Computed values

When the Ca(B) defect in monoclinic Al7BN8 in Cm (atomically ordered alloy) is calculated with DD-RSH-CAM, the nearest-neighbour Ca–N distance, charge state +1 is 2.21 Å, the Ca off-site displacement, q = +1 is 0.18 Å, the nearest-neighbour Ca–N distance, charge state 0 is 2.23 Å, the Ca off-site displacement, q = 0 is 0.15 Å, the nearest-neighbour Ca–N distance, charge state -1 is 2.24 Å and the Ca off-site displacement, q = -1 is 0.18 Å.